First-principles data

When Y6Ni2Pt (Immm) is calculated with DFT (r2SCAN), the hyperbolic bandwidth is 0.00 eV and the average interband dielectric loss factor ε″ over the 800–2500 nm band is 36.

When CaIrBi2 (No. 129) is calculated with r2SCAN+rVV10, the hyperbolic bandwidth is 0.00 eV and the average interband dielectric loss factor ε″ over the 800–2500 nm band is 30.

When Nb7Au (P4/mmm) is calculated with DFT (r2SCAN), the hyperbolic bandwidth is 0.00 eV and the average interband dielectric loss factor ε″ over the 800–2500 nm band is 59.

When SrAgGa (No. 12) is calculated with DFT (r2SCAN), the hyperbolic bandwidth is 0.00 eV and the average interband dielectric loss factor ε″ over the 800–2500 nm band is 30.